## V5WAl2 (Pbam)
r²SCAN results
E_form: -0.16 eV/atom

## TiPdPtZn (I-4m2)
r²SCAN results
E_form: -0.79 eV/atom

## LaAu3Te3 (R-3)
r²SCAN+rVV10 results
E_form: -0.58 eV/atom

## CaLaC (C2/m)
r²SCAN results
E_form: -0.18 eV/atom

## CoPt2O6 (P-31m)
r²SCAN+U results
E_form: -0.72 eV/atom

## Ti5MoCo4 (P4/mmm)
r²SCAN results
E_form: -0.33 eV/atom

## SrLaIn (Pnma)
r²SCAN results
E_form: -0.50 eV/atom

## La5Fe2 (C2/c)
r²SCAN results
E_form: 0.18 eV/atom

## MgPd2Ga2 (C2/c)
r²SCAN results
E_form: -0.59 eV/atom

## Tl2CuNpCl8 (P2/m)
r²SCAN+rVV10 results
E_form: -1.47 eV/atom

## Sr3TeO6 (R-3)
r²SCAN results
E_form: -2.54 eV/atom

## Zr6PdBi2 (P-62m)
r²SCAN results
E_form: -0.47 eV/atom

## ordered BaCuSb0.5P0.5 (P-6m2)
r²SCAN+rVV10 results
E_form: -0.83 eV/atom

## MgNiSi (I4/mmm)
r²SCAN results
E_form: -0.38 eV/atom

## AgAuP4 (Cmmm)
r²SCAN results
E_form: -0.04 eV/atom

## Zr2AuAl2 (C2/m)
r²SCAN results
E_form: -0.61 eV/atom

## CsSn2VBr8 (P-1)
r²SCAN+U+rVV10 results
E_form: -1.12 eV/atom

## Cs6VAs4 (P63mc)
r²SCAN+rVV10 results
E_form: -0.59 eV/atom

## SrNbGe3 (P63/mmc)
r²SCAN results
E_form: -0.48 eV/atom

## BaMg3Ga (P21/m)
r²SCAN results
E_form: -0.20 eV/atom

## NbNiCu (Imm2)
r²SCAN results
E_form: -0.08 eV/atom

## Li3Dy2HoSe6 (C2/m)
r²SCAN results
E_form: -1.96 eV/atom

## Cs8HI4Br3 (R-3m)
r²SCAN+rVV10 results
E_form: -1.66 eV/atom

## Li3Sc3HfS8 (R-3m)
r²SCAN results
E_form: -1.98 eV/atom

## CsBaPuCl6 (P-31c)
r²SCAN+rVV10 results
E_form: -2.57 eV/atom

## ZrPd8Bi2 (P-1)
r²SCAN results
E_form: -0.39 eV/atom

## ordered LiBa0.5Ca0.5P (P-3m1)
r²SCAN results
E_form: -1.15 eV/atom

## RbAgHfF6 (P-31c)
r²SCAN results
E_form: -3.21 eV/atom

## Zr8C5 (R-3m)
r²SCAN results
E_form: -0.83 eV/atom

## Ca3Ni2Sn2 (Pbcm)
r²SCAN results
E_form: -0.53 eV/atom

## Sc2W3Si4 (P21/c)
r²SCAN results
E_form: -0.59 eV/atom

## SrLa2PtO6 (P21/c)
r²SCAN results
E_form: -2.68 eV/atom